Calculated properties

HSE06 on r2SCAN geometries gives a metal with a share of the trapped electrons at interstitial H (charge -1; with two electrons trapped on metals) in amorphous In-Zn oxide (In:Zn = 1:5) (remark: such values missed their lab check; a learned potential made the glass; most sites may ionize in a larger cell; some sites include a lasting rearrangement of the glass; most sites are probably less stable than at charge +1) a ⁶⁷Zn QCC magnitude (C_Q), avg. of 10 sites where the metal is Zn of 18.6 MHz, a smallest magnitude of C_Q = e²qQ/h for ⁶⁷Zn among 10 sites where the species is Zn of 7.8 MHz, an unsigned ⁶⁷Zn QCC (C_Q), max. over 10 Zn sites of 33.7 MHz and a 1σ spread in the magnitude of C_Q(⁶⁷Zn) across 10 Zn sites of 8.6 MHz.
PBEsol gives Pt_6 on clean Ti-terminated TiN(111) (lowest-energy isomer identified, without surface reaction) (remark: the same calculation in r2SCAN+rVV10 missed its lab check; a larger cell may hold a lower, longer shape; the slab's magnetism may be an artefact) a formation energy per atom relative to the bulk metal of -1.13 eV, a fragmentation energy, N → 4 + 2 atoms, both fragments adsorbed of 0.32 eV and a fragmentation energy, N → 3 + 3 atoms, both fragments adsorbed of 0.31 eV.
ωB97M-V/SMD//B3LYP-D4 gives the rupture of the Ge–N bond of Ge(OH)3-NH2 (a molecular model of the oxidised surface of germanium nitride) by the OH⁻ anion in water (associative pathway, 3 additional explicit waters, etchant concentration 1 mol/L) (remark: this method missed its lab check) a ΔE‡_elec(gas) contribution to ΔG‡ (25 °C) of 58.6 kJ/mol, a continuum solvation contribution to the Gibbs energy of activation at 25 °C of -21.9 kJ/mol, a ZPE contribution to ΔG‡ at 25 °C of -9.4 kJ/mol, a thermal enthalpy contribution to the Gibbs free energy of activation at 25 °C of -1.9 kJ/mol and an entropy term (-TΔS) of the free energy barrier at 25 °C of 3.1 kJ/mol.
ωB97M-V/SMD//B3LYP-D4 gives the aqueous reaction H2O + SiH(OH)2(GeH3) → SiH(OH)3 + GeH4 (undissociated molecules at 1 mol/L in pure water, no explicit solvent) (remark: checked against only a few measurements) a ΔrG(25 °C) of -113.5 kJ/mol and an electronic energy change of the reaction of -98.0 kJ/mol.